zinc-blende BP (space group F-43m), Si on B's site | HSE | r_min(Si–P), charge state q = +1: 2.15 Å | off-centre displacement of the Si atom at charge +1: 0.02 Å